According to PW91, hcp Ru (-0.8% equibiaxial strain in (10-10)) has a calculated band gap of 0.00 eV. As measured, unstrained Ru (hexagonal, P63/mmc) has a band gap of 0 eV (a metal, no gap).
According to PBE, Pb3 S2 Se1 [P-3m1] has a calculated band gap of 0.47 eV.
At the PBEsol0 level, Sc3InN4 [Pmmm] (+1.5% shear strain between [100] and [010]) shows a calculated band gap of 2.44 eV.
According to PBEsol, K3NaCr2O8 [P-3m1] (+2% biaxial strain in the (10-10) plane, other dimensions held) has a calculated band gap of 2.94 eV.
At the LDA level, B2 C2 Cd3 Sn3 [P-6m2] (+1.6% (0001) biaxial strain, out-of-plane dimension fixed) shows a calculated band gap of 0.00 eV.
According to RPBE, gamma-TiH [P4$_2$/mmc] (at 10 GPa) has a calculated band gap of 0.00 eV.
At the PBE+D3(BJ) level, Bi2 S3 Sb2 Se3 [R3m] (+0.5% axial strain in the [1-100] direction) shows a calculated band gap of 0.31 eV.
At the HSE06 level, Pb2TiSnO6 [I4/m] shows a calculated band gap of 3.46 eV.
At the WC level, tetragonal BaFe$_2$As$_2$ (remark: doubtful) shows a calculated band gap of 0.00 eV. When BaFe2As2 (phase not stated) is measured, the band gap is 0 eV (a metal, no gap).
At the r2SCAN+SOC level, Ga1 Th1 [Cmcm] (using the ThAl cell parameters) shows a calculated band gap of 0.00 eV.
According to PBE, Mg5 O6 Sn1 [C2/m] has a calculated band gap of 0.96 eV.
At the r2SCAN+D4 level, AuGaSSe [P-6m2] (on the lattice of InGaSSe) shows a calculated band gap of 0.00 eV.